Within HSE06, tetragonal ordered Ba0.5Sr0.5Te (space group P4/mmm) (+1% uniaxial strain along [001]) is found to have a calculated lowest direct bandgap of 2.423 eV.
cubic Cs2SiH6 (space group Fm-3m) was studied in TASK, where its harmonic mean of the directional hole effective masses equals 2.444 m_e.
Within r2SCAN, orthorhombic TiAlSi (space group Cmcm) (on the lattice of TiGaSi) is found to have a dimensionless electron–phonon coupling λ_el-ph of 0.430 and an average distance an electron travels between collisions at 300 K of 6.745 nm.
tetragonal Ca3W2As6 (space group I4/mmm) was studied in PET-OMat-S (machine-learned potential), where its wavenumber of the lowest-lying optical phonon at the Brillouin zone centre (negative if imaginary) equals -77.20 1/cm.
VRuCoPt (space group P-1) was studied in LDA, where its density of states within about 0.4 eV of the Fermi energy equals 0.899 states/eV per atom.
Within HSE06, Sc2AlN3 (space group P21/m) is found to have a calculated lowest direct bandgap of 1.491 eV and a harmonic mean of the directional hole effective masses of 0.416 m_e.
Within DD-r2SCANH, BaScGeF (space group P4/nmm) is found to have a calculated energy gap of 1.62 eV.
Ca2Pt2Sn (space group Immm) was studied in r2SCAN, where its formation enthalpy equals -1.00 eV/atom.
NiAs-type MgSe was studied in HLE17, where its calculated lowest direct bandgap equals 3.111 eV. Experimentally, MgSe (zincblende, F-43m) has a band gap of 4.0 eV.
Within OFR2, trigonal TiWVC3 (space group P3m1) (-1% biaxial strain in the (10-10) plane) is found to have a calculated energy gap of 0.00 eV.
Within HSE06, orthorhombic Ti2NbSn (space group Ama2) is found to have a calculated energy gap of 0.00 eV.
Within r2SCAN+D3(BJ), orthorhombic Ba3MgO4 (space group Cmmm) is found to have a harmonic mean of the directional hole effective masses of 0.855 m_e.
Within HSE06+D3, hexagonal TeAsBr (space group P6_3mc) (on the lattice of TeAsCl) is found to have a wavenumber of the lowest-lying optical phonon at the Brillouin zone centre (negative if imaginary) of 27.75 1/cm.
orthorhombic PtAg2Cu (space group Cmmm) (on the lattice of PtPd2Cu) was studied in HISS, where its density of states within about 0.2 eV of the Fermi energy equals 0.234 states/eV per atom and its Fermi velocity averaged over the Fermi surface equals 10.58 10⁵ m/s.
Within LDA, Cu3Au-type HfIr3 (+0.75% shear strain between [001] and [110]) is found to have a density of states within about 0.2 eV of the Fermi energy of 0.716 states/eV per atom and a Fermi velocity averaged over the Fermi surface of 4.967 10⁵ m/s.
rhombohedral MnCN2 (space group R-3m) was studied in PBEsol+SOC, where its maximum spin magnetic moment on a single atom equals 4.298 μB and its maximum on-site orbital magnetic moment (absolute value) equals 0.001 μB.